## CsTlCuCl4 in P21/m
r2SCAN+rVV10 results
hole effective mass along the b axis: 3.5 mₑ
m* of holes at 2° from the a-axis: 9.1 mₑ
hole effective mass at 2° from the c* axis: 18 mₑ